{"formula": "tetragonal Sc5AuAl4", "sg": "P4/mmm", "xc": "r²SCAN", "density of states within about 0.4 eV of the Fermi energy [states/eV per atom]": 0.626}
{"formula": "tetragonal BaPt4B4", "sg": "I4/m", "xc": "PBEsol", "density of states within about 0.4 eV of the Fermi energy [states/eV per atom]": 0.230}
{"formula": "HfZrTa2Ge2", "sg": "I4mm", "xc": "r²SCAN", "density of states within about 0.4 eV of the Fermi energy [states/eV per atom]": 0.439}
{"formula": "monoclinic ZrTiSe4", "sg": "P2/m", "case": "calcium incorporated on the titanium sublattice, 1 in 4", "xc": "LDA", "density of states within about 0.4 eV of the Fermi energy [states/eV per atom]": 0.321}
{"formula": "hexagonal TaW2MoP4", "sg": "P-6m2", "case": "chlorine incorporated on the phosphorus sublattice (next to 3 Ta and 3 W), 1 in 16", "xc": "r2SCAN+SOC", "density of states within about 0.4 eV of the Fermi energy [states/eV per atom]": 0.436}
{"formula": "orthorhombic Y5Ge3", "sg": "Fmmm", "xc": "PBEsol", "density of states within about 0.4 eV of the Fermi energy [states/eV per atom]": 1.044}
{"formula": "tetragonal Sc2Pt8As", "sg": "P4/mmm", "xc": "rev-vdW-DF2", "density of states within about 0.4 eV of the Fermi energy [states/eV per atom]": 0.421}
{"formula": "Ca2CoPtN", "sg": "P4/mmm", "xc": "r2SCAN+rVV10", "remark": "doubtful: a missing or small moment may come from starting with too little spin, or none", "density of states within about 0.4 eV of the Fermi energy [states/eV per atom]": 0.482}
{"formula": "A15 Nb3Ir", "case": "bismuth incorporated on the iridium sublattice, 1 in 8", "xc": "HSE12", "density of states within about 0.4 eV of the Fermi energy [states/eV per atom]": 0.547}
{"formula": "TiNb15", "sg": "Pm-3m", "case": "neutral Nb vacancy (site 1 of 4), 32-atom cell", "xc": "OFR2", "density of states within about 0.4 eV of the Fermi energy [states/eV per atom]": 1.327}
{"formula": "trigonal IrGe4", "sg": "P3121", "case": "scandium incorporated on the iridium sublattice, 16.7% Sc", "xc": "r2SCAN+SOC", "density of states within about 0.4 eV of the Fermi energy [states/eV per atom]": 0.293}
{"formula": "tetragonal ZrTiPd2Cu2Al2", "sg": "P-4m2", "case": "vanadium incorporated on the titanium sublattice, 1 in 4", "xc": "r2SCAN+SOC", "density of states within about 0.4 eV of the Fermi energy [states/eV per atom]": 0.400}
{"formula": "monoclinic La5P4S", "sg": "C2/m", "case": "boron incorporated on the phosphorus sublattice (site 1 of 2), 1 in 12", "xc": "HSE06", "density of states within about 0.4 eV of the Fermi energy [states/eV per atom]": 0.212}
{"formula": "orthorhombic MgTi4N5", "sg": "Immm", "case": "neutral vacant nitrogen site (site 2 of 3), 50-atom cell", "xc": "HSE06", "density of states within about 0.4 eV of the Fermi energy [states/eV per atom]": 0.249}
{"formula": "TiNbCo4Al2", "sg": "P-4m2", "case": "Ag substituting for Ti, 1 in 4", "xc": "PBEsol", "density of states within about 0.4 eV of the Fermi energy [states/eV per atom]": 0.776}
{"formula": "hexagonal HfZrAsP", "sg": "P-6m2", "case": "neutral hafnium antisite on the zirconium site, 32-atom cell", "xc": "r²SCAN", "density of states within about 0.4 eV of the Fermi energy [states/eV per atom]": 0.276}